Task: estimate the r2SCAN result for antisite silicon on the carbon sublattice neighboring vanadium replacing silicon in 4H-carborundum (4H polytype, charge +3, on the C site with 4 Si at 1.88 to 1.90 Å, atom: V with 5 C at 2.08 to 2.69 Å and 6 Si at 2.20 to 2.59 Å, part of the defect).
Answer: ground-state Bader charge of V 0.79 e